Calculations on Li8 S6 Ti1 (space group P63cm, #185) with r2SCAN yield a largest eigenvalue of κ_lat (r2SCAN, phonon BTE, T = 300 K) of 3.89 W/(m·K).
With a photodiode's simulation (drift-diffusion from r2SCAN and HSE06, with an input set by hand), we obtain for scandium aluminate perovskite (space group Pnma, #62) (wavelength: 193, thickness: 2000, diameter: 50, bias: 3, gap: HSE06, bands: semilocal, hole mobility: 49) (remark: with an input set by hand; for evenly absorbed light, since the calculation absorbs none) a bandwidth (BW) as a photodiode of 1.17 GHz and a saturation photocurrent per unit area of 536.1 A/cm².
Calculations on Ag1 Te5 (space group P-1, #2) (non-spin-polarized) with r2SCAN+rVV10 yield an atomic volume of 30 A^3/atom.
Calculations on Ga2Si2O7 (space group P-1) (temperature: 300) with Boltzmann equation in r2SCAN yield an isotropic average of the lattice thermal conductivity at room temperature at the r2SCAN level of 14.1 W/(m·K), a lattice thermal conductivity along the least conductive direction at room temperature (BTE, r2SCAN) of 11.00 W/(m·K), an anisotropy factor κ_lat(max)/κ_lat(min) at room temperature from the BTE with the r2SCAN meta-GGA of 1.50, an average phonon linewidth-to-frequency ratio at room temperature from the Boltzmann transport equation with r2SCAN of 1.50 % and a fraction of the phonon thermal conductivity carried by interband tunneling at room temperature (r2SCAN BTE) of 2.00 %.